First-principles data

When the (0 1 0) surface of In<sub>4</sub>PAs<sub>3</sub> in Cm, #8 (6.4 Å thin film) is calculated with GGA-PBEsol, the E<sub>surf</sub> is 0.61 J/m^2.
We ran GGA-PBEsol on Zr2WVC4 in R3m and found that its average volume per atom is 11.0 Å3/atom.
We ran r²SCAN on the (10-10) surface of PtNi<sub>3</sub> in R-3m, #166 (6.8 Å thin film) and found that its ⟨d<sub>NN</sub>⟩ is 2.435 Å, its film thickness (nucleus to nucleus) is 6.027 Å and its minimum interatomic distance is 2.367 Å.
We ran r²SCAN on FePt<sub>9</sub>Ga<sub>2</sub> in P4/mmm, #123 (remark: not the ground state) and found that its lattice constant a is 3.903 Å and its lattice parameter c is 11.71 Å.